DFT results

Task: estimate the HSE06-D3(BJ)//r²SCAN+rVV10 with a ωB97M-V cluster correction result for the reaction O-SiHCl2* + H → O-SiHCl* + HCl (ligand's removal by a hydrogen atom; following O-H* + SiHCl3 → O-SiHCl2* + HCl; the grafted Si is bonded to one O of the surface) on (101)-oriented alpha-cristobalite SiO<sub>2</sub> with a silanol number of 4.9 OH/nm2 (all single silanols) (computational cell spanning 1.63 nm^2) (remark: not checked against measurements).
Answer: energy barrier relative to the adsorbed reactants 0.94 eV, ΔE‡ relative to separated reactants 0.94 eV, reverse barrier height measured from the adsorbed product state 0.86 eV and effective activation barrier E<sub>eff</sub> (maximum height of any state above any preceding state, desorption included) 0.94 eV

Task: estimate the HSE06-D3(BJ)//r²SCAN+rVV10 result for the etch step (*Ge)2(*SiCl)SiCl + HCl(g) → (*Ge)(*SiCl)SiCl2 + *GeH (HCl breaking the Si-Ge back bond; Ge in place of two of the site's Si neighbours) on Si(100)-(2×1):Cl with one Cl per dimer atom (lateral cell size: 1.18 nm²) (remark: r2SCAN+rVV10 missed its lab check on barriers).
Answer: activation barrier relative to the adsorbed reactants 1.75 eV, E(TS) − E(separated reactants) 1.59 eV, reverse barrier height 1.27 eV and overall activation energy (maximum energy increase from any state to any subsequent state) 1.75 eV